Simulation summary

Compound & Symmetry & Theory & Result & experiment \\
\hline
chromium tantalum oxide CrTaO4 & I41md & PBE0 & net magnetic moment μ 0.0 μ_B/atom & - \\
alpha-LiAlO2 & R-3m & r2SCAN meta-GGA & mass density 3.42 g/cm3; decomposition energy ΔEd (compound minus competing phases) -82 meV per atom; atomisation energy per atom 5.68 eV/atom & density = 3.4 g/cm³ (α, theoretical density) \\
NbXeF7 & P21/c & r2SCAN+rVV10 & volume 17 Å³ per atom & - \\
Ca-La-Pd compound CaLa8Pd6 & R-3 & r2SCAN meta-GGA & shear elastic modulus 9 GPa; Young's modulus 26 GPa & - \\
LiTlZn2S4 & I-42m & HSE06 hybrid DFT & calculated energy band gap 2.4 eV & - \\
scandium telluride ScTe3 & P21/m & vdW-DF-cx & calculated energy band gap 0.0 eV & - \\
strontium magnesium carbide SrMgC4 & P42/nnm & r2SCAN meta-GGA & formation energy from the elements 0.1 eV/atom & - \\
barium chromium titanium sulfide Ba4CrTiS8 & Pmc21 & r2SCAN meta-GGA & formation energy from the elements -1.9 eV/atom & - \\